Calculated properties

formula & symmetry & system & method & remark & surface energy [J/m2] \\
\hline
MnGa2S4 & I-4 & (101) surface & r2SCAN & may be polar & 0.6 \\
trigonal La3TeI7 & P3m1 & (0001) slab & r2SCAN+rVV10 & - & 0.1 \\
tetragonal Mo2B & - & (211) slab & r2SCAN & - & 3.1 \\
monoclinic PtVB5P6O26 & P2 & (001) slab & r2SCAN & - & 0.8 \\
orthorhombic Cs2ZrO3 & Cmcm & (110) slab & r2SCAN+rVV10 & - & 0.4 \\
monoclinic ordered Hf0.5Ti0.5O2 & P2_1/c & (010) slab & r2SCAN & - & 1.2 \\
tetragonal LiScO2 & I4_1/amd & (100) slab & r2SCAN & - & 1.1 \\
MnBeB3 & P21/m & (110) surface, no spin & r2SCAN & - & 2.2 \\